Simulation summary

[LDA] Ba3Tl2O6 (I4/mmm) (remark: doubtful: it includes the strain energy of another functional's geometry): E_form = -2.21 eV/atom
[r2SCAN+rVV10] ZrPdSi3 (P2/m) (remark: doubtful: it includes the strain energy of another functional's geometry): E_form = -0.55 eV/atom
[r2SCAN] Sr4MgS5 (I4/mmm): E_form = -2.22 eV/atom
[r2SCAN+SOC] ZnSnSe (P3m1): E_form = -0.18 eV/atom